We ran DFT-HSE06 on BeOsGe (I4mm) and found that its E_f is -0.32 eV atom⁻¹.